AgWSbO6 (Ima2) was studied in HSE, where its theoretical smallest direct band-gap energy Eg,dir equals 3.74 eV.

monoclinic TaLaBa₂O₆ (C2/m) was studied in HSE, where its theoretical smallest direct band-gap energy Eg,dir equals 5.20 eV.